First-principles data

Within r2SCAN+rVV10, Fm-3m ZrO2(111) on R3m Sb2TeSe2(0001) is found to have an interface dipole potential of 0.00 eV.
La3NiPd in C2/m was studied in r²SCAN, where its plasma frequency ω_p equals 1.84 eV, its RMS Fermi velocity equals 2.24 ×10⁵ m/s, its interconnect figure of merit ρλ equals 35.5 ×10⁻¹⁶ Ω m², its minimum plasma frequency equals 1.56 eV, its max. plasma freq. equals 2.11 eV and its ρ_0λ along the best axis equals 27.6 ×10⁻¹⁶ Ω m².
Aea2 Si2CN4(100) on Fm-3m PbSe(110) was studied in r2SCAN+rVV10 with HSE06 band edges (remark: this method missed its lab check), where its E_c(Si2CN4) - E_c(PbSe) equals 3.58 eV.
B4FeTa in No. 191 was studied in r2SCAN+SOC, where its magnetocrystalline anisotropy (MCA) equals 0.13 meV per magnetic atom.
BiSb3Te6 in No. 160 was studied in HSE06+SOC, where its conductivity-to-relaxation-time ratio (undoped, c direction, 300 K) equals 0.073 ×10¹⁸ per Ω m s, its conductivity-to-relaxation-time ratio (undoped, c direction, 600 K) equals 0.62 ×10¹⁸ per Ω m s and its conductivity-to-relaxation-time ratio (undoped, c direction, 900 K) equals 1.5 ×10¹⁸ per Ω m s.
titanium triselenide in No. 11 was studied in HSE06+SOC, where its intrinsic σ/τ at 900 K equals 1.0 ×10¹⁸ per Ω m s.
Within r2SCAN with HSE06 band edges, a Ca antisite on the Bi site in BiCa2O6V in No. 36 (at the defect's most favorable μ limit) is found to have a formation energy with the Fermi level at midgap of -0.19 eV.
Within r²SCAN, gold-197 Mössbauer spectra of AuCu3Ge4Y2 in No. 115 is found to have a quadrupole splitting ΔE_Q of Au of -0.51 mm/s, a gold electric field gradient (V_zz) of -4.85 ×10²¹ V/m² and an electric field gradient asymmetry η at the gold nucleus of 0.00.